First-principles data

zinc grain-boundary diffusion along the CSL Σ5 (310)[001] symmetric tilt boundary in face-centred cubic copper | r²SCAN (remark: this method missed its lab check; may depend on the cell's width) | E<sub>m</sub>^[1-30] (Zn interstitial/interstitialcy): 0.78 eV